According to vdW-DF-C09, ScHCl (R-3m) has a volume per atom of 15 Å3/atom.

According to DFT (PBEsol), BaAg₂SnS₃Te (P1, #1) has a volume per atom of 26 Å3/atom.

According to SevenNet-l3i5 (machine-learned potential), Rh₃CuNi₄ (Cmmm, #65) has a volume per atom of 12 Å3/atom.

According to r2SCAN meta-GGA, Zn₄STe₃ (P-43m, #215) has a volume per atom of 26 Å3/atom.

At the DFT (PBEsol) level, Ir₅Co (Pm, #6) shows a volume per atom of 14 Å3/atom.

At the MACE-MPA-0 (machine-learned potential) level, CuZnOS (P3m1, #156) shows a volume per atom of 15 Å3/atom.

At the MACE-MPA-0+D3(BJ) (machine-learned potential) level, ZrTiS₄ (P2/m, #10) shows a volume per atom of 21 Å3/atom.

At the SOGGA level, Hg₄N₂ICl (P6₃/mmc, #194) shows a volume per atom of 27 Å3/atom.

At the r2SCAN meta-GGA level, Cs2Ba2AsSb (P4mm) shows a volume per atom of 50 Å3/atom.

According to r2SCAN meta-GGA, Hf₂Al₅Ga (C222, #21) has a volume per atom of 17 Å3/atom.

At the DFT (PBEsol) level, La₂GdAl₃F₁₈ (Immm, #71) shows a volume per atom of 17 Å3/atom.

At the r2SCAN+rVV10 level, Nb₂CSe₂ (R-3m, #166) shows a volume per atom of 18 Å3/atom.

At the DFT (PBEsol) level, WPt₂Si₃ (Pmc2₁, #26) shows a volume per atom of 15 Å3/atom.

At the r2SCAN meta-GGA level, AuAl (Pnma, #62) shows a volume per atom of 17 Å3/atom.

According to rev-vdW-DF2, Pt₄S₆TeSe (Cm, #8) has a volume per atom of 19 Å3/atom.

According to r2SCAN+D3(BJ), SnWMoSe₅S (Cm, #8) has a volume per atom of 22 Å3/atom.